1. In₄P₃As (P3m1), +2.4% uniaxial deformation along [0001]: PBEsol+D3 calculated bandgap 0.25 eV
2. TiPt₂Ni (P4/mmm), cell parameters taken from ZrPt₂Ni: SCAN calculated bandgap 0.00 eV
3. Hf₂IrAg (P4/mmm): HSE06 calculated bandgap 0.00 eV
4. KAlH₂ (Cmcm): evGW0@r2SCAN calculated bandgap 2.55 eV
5. Ti₂MoNi (Cmmm): HSE06 calculated bandgap 0.00 eV
6. SbTe5 (P2/m), +1% biaxial strain in the (001) plane: LDA calculated bandgap 0.00 eV
7. KRbAl₂Te₄ (P2/m): GW (G₀W₀@HSE06) calculated bandgap 3.23 eV
8. PbZn₄S₄Te (R3m): HSE06 calculated bandgap 0.80 eV